First-principles data

At the DFT (PBEsol) level, MoCo$_2$Al [Fm$\bar{3}$m] (spins 90° spiral) shows an average distance from each atom to its closest neighbor of 2.518 Å. At the r2SCAN meta-GGA level, ordered NiWSi$_{1.5}$Ge$_{0.5}$ [P4mm] (+3% shear strain between [100] and [001]) shows an average distance from each atom to its closest neighbor of 2.508 Å, a shortest Si nearest-neighbour distance of 2.442 Å and a d$_{max}$ from Si to its first coordination shell of 3.042 Å. At the r2SCAN meta-GGA level, SrZn$_3$Ga [I4mm] (+1.5% biaxial strain in the (110) plane, other dimensions held) shows an average distance from each atom to its closest neighbor of 2.740 Å, a shortest Ga nearest-neighbour distance of 2.587 Å and a d$_{max}$ from Ga to its first coordination shell of 2.614 Å. At the r2SCAN meta-GGA level, Ta$_2$Ge [I4/mmm] (on the lattice of Ta2Sn) shows an average distance from each atom to its closest neighbor of 2.923 Å and a ⟨d$_{NN}$⟩ (Ge site, 10-fold coordination) of 2.944 Å. According to DFT (PBEsol), MoCo$_5$Si$_4$ [P4/mmm] (on the lattice of MoRu5Si4) has an average distance from each atom to its closest neighbor of 2.473 Å and an average distance from the Co site to its first coordination shell of 2.617 Å. According to r2SCAN+rVV10, Ta$_2$NbWSe$_8$ [Pmm2] (+4.5% biaxial strain in the (010) plane, other dimensions held) has an average distance from each atom to its closest neighbor of 2.606 Å, a shortest Ta nearest-neighbour distance of 2.596 Å and a d$_{max}$ from Ta to its first coordination shell of 2.653 Å. At the DFT (PBEsol) level, Co$_7$Ag [P$\bar{6}$m2] (+2.4% uniaxial strain along [11-20], other dimensions held) shows an average distance from each atom to its closest neighbor of 2.456 Å, a shortest Ag nearest-neighbour distance of 2.535 Å and a d$_{max}$ from Ag to its first coordination shell of 2.585 Å. According to DFT (PBEsol), SrAg2Hg6 [Immm] (on the lattice of SrMg2Hg6) has an average distance from each atom to its closest neighbor of 2.918 Å and a ⟨d$_{NN}$⟩ (Ag site, 10-fold coordination) of 3.116 Å. According to r2SCAN meta-GGA, Y$_2$ScRu$_9$ [R$\bar{3}$m] (on the lattice of Y2ScFe9) has an average distance from each atom to its closest neighbor of 2.589 Å and an average distance from the Ru site to its first coordination shell of 2.533 Å. At the DFT (PBEsol) level, low-temperature monoclinic barium bismuthate [P2$_1$/c] (+3.6% shear strain between [010] and [100]) shows an average distance from each atom to its closest neighbor of 2.257 Å, a shortest O nearest-neighbour distance of 2.120 Å and a d$_{max}$ from O to its first coordination shell of 2.314 Å. According to HSE06 hybrid DFT, Nb$_4$Ir$_4$Ga$_2$BiSb [I$\bar{4}$] (+6.75% shear strain between [110] and [001]) has an average distance from each atom to its closest neighbor of 2.567 Å, a shortest Nb nearest-neighbour distance of 2.505 Å and a d$_{max}$ from Nb to its first coordination shell of 3.133 Å. At the DFT (PBEsol) level, AuCuO$_2$ [R$\bar{3}$m] (on the lattice of YCuO2) shows an average distance from each atom to its closest neighbor of 1.933 Å and a ⟨d$_{NN}$⟩ (Au site, 6-fold coordination) of 2.257 Å.